Calculated properties

optB88-vdW//r2SCAN+rVV10 gives the reaction Hf(NMe2)4 → Hf(NMe2)3* + NMe2* (Hf(NMe2)4 = tetrakis(dimethylamido)hafnium) at a full inhibitor layer of (dimethylamino)trimethylsilane (bound by SiMe3(NMe2) + H* → SiC3H9* + C2H7N; 2.7 per nm²), less one molecule per cell, on a-MoO₃ with 4.1 OH/nm² (Mo native oxide model) (1.46 nm² periodic slab model) (remark: not checked against measurements; from a constrained structure, not a true saddle; its electronic state is in doubt; one patch of a glass that a learned potential made) a reaction barrier from the adsorbed state of 1.14 eV. optB88-vdW//r2SCAN+rVV10 gives the reaction O-H* + butanal → O-(butanal·H)* on a-HfO₂ slab with 6.7 surface OH per nm² (1.19 nm² periodic slab model) (remark: r2SCAN+rVV10 missed its lab check on barriers; one patch of a glass that a learned potential made; other bonds change too) a reaction barrier from the adsorbed state of 0.79 eV and a ΔE‡ relative to the separated reactants of -0.45 eV. rev-vdW-DF2//r2SCAN+rVV10 gives the reaction O-AlMe2* + H2O + H2O → O-AlMe(OH)* + CH4 + H2O (co-reactant's ligand exchange; following O-H* + AlMe3 → O-AlMe2* + CH4; the grafted Al is bonded to one O and one OH of the surface) on silanol-terminated SiO₂(101) in the α-cristobalite structure, αOH = 4.9 OH/nm² (single silanols only) (1.63 nm² simulation cell) (remark: r2SCAN+rVV10 missed its lab check on barriers; other bonds change too) an energy barrier measured from the adsorbed state of 0.56 eV. r2SCAN+rVV10 predicts that the reaction N-H* + Hf(NMe2)4 → N-Hf(NMe2)3* + HNMe2 (Hf(NMe2)4 = tetrakis(dimethylamido)hafnium) on AlN(0001) with every outermost Al atom capped, 75% by NH₂ and 25% by NH₃ (1.00 nm² periodic slab model) (remark: this method missed its lab check on barriers; crowded by its periodic images; the polar slab has an unscreened field) has a reaction barrier from the adsorbed state of 0.66 eV and a ΔE‡ relative to the separated reactants of -0.13 eV.